Computed values

Q: What does DFT (PBEsol) give for (La, Sc) co-substituted perovskite CaTiO3 (1 La on Ca sites and 1 Sc on Ti sites per 8 formula units) (single quasirandom atomic arrangement, relaxed to σ_ij = 0) (remark: not checked against measurements; the perovskite cell's tilts and polarity may come from its cation order)?
A: The ΔE vs. 0.875 CaTiO3 (perovskite) + 0.125 LaScO3 (perovskite) is 23.7 meV per formula unit.